Calculated properties

| compound | symmetry | case | theory | electron affinity [eV] |
|---|---|---|---|---|
| (001)-oriented Ca2PN3 surface | #64 | 5.6 Å film | PBEsol | 1.88 |
| ScAgSe2 | P212121 | (001) surface, 13.1 Å film | HISS | 4.62 |